First-principles data

With rev-vdW-DF2 on r²SCAN+rVV10 geometries, we obtain for one Zr atom on a substrate-free InSe single layer with an isolated Se vacancy in the uppermost Se plane (remark: the same calculation in r2SCAN+rVV10 missed its lab check) an E<sub>sheet</sub> + E<sub>free</sub> atom − E<sub>sheet</sub>+atom at the most stable site of 5.67 eV, an E<sub>TS</sub> − E<sub>free</sub> atom for penetration through the sheet of -4.09 eV, an energy of the lowest-energy site referenced to the adatom on the pristine sheet of -3.24 eV and a relative energy of the pass-through transition state (zero: adatom on pristine sheet) of -1.67 eV. Calculations on a pair of substitutional Ti and P atoms on the Ru sublattice of hexagonal Ru (ruthenium) (P6<sub>3</sub>/mmc) (supercell with 96 lattice sites) with PBEsol on rescaled r²SCAN geometries (remark: the same calculation in r2SCAN missed its lab check on indium's pairs in Cu and Ag; the interaction reaches far, so further shells and periodic images may matter) yield an E<sub>b</sub> of the most stable configuration found (E<sub>b</sub> > 0 for attraction) of 0.203 eV. With r²SCAN, we obtain for the Ta_Mo-H_i pair in cubic Mo (molybdenum) (Im-3m) (separated by 2.85 Å, 2 host atoms adjacent to both, 4 Mo around H, 108-site supercell) (remark: not checked against measurements) a binding energy E<sub>b</sub> (positive values indicate an attractive interaction) of 0.050 eV. With PBEsol on rescaled r²SCAN geometries, we obtain for the carbon-oxygen complex with each atom occupying its own nickel vacancy in an off-centre position in orthorhombic NiSi (nickel monosilicide) (Pnma) (MnP-type structure, 96-site supercell, pair separation 3.21 Å, ideal site separation 3.34 Å, 1 shared host neighbour(s), C coordinated by 4 Si and 1 Ni, O coordinated by 3 Si) (remark: not checked against measurements; may include binding to the vacancies beside the guests; the interaction reaches far, so further shells and periodic images may matter) a binding energy E<sub>b</sub> (positive values indicate an attractive interaction) of -0.223 eV. With rev-vdW-DF2 on r²SCAN+rVV10 geometries, we obtain for one Y atom on a substrate-free InSe single layer with an isolated Se vacancy in the uppermost Se plane (remark: the same calculation in r2SCAN+rVV10 missed its lab check; a lower state that displaces an atom of the sheet isn't counted) an E<sub>sheet</sub> + E<sub>free</sub> atom − E<sub>sheet</sub>+atom at the most stable site of 3.92 eV and an energy of the lowest-energy site referenced to the adatom on the pristine sheet of -0.38 eV. Calculations on a single Br atom on a pristine freestanding 1H-WSe<sub>2</sub> monolayer with rev-vdW-DF2 on r²SCAN+rVV10 geometries (remark: barely checked against measurements) yield a BE at the most stable site (vs. gas-phase atom, positive if bound) of 0.97 eV and an adsorption energy referenced to ½ Br<sub>2</sub>, at the deepest site of 0.26 eV.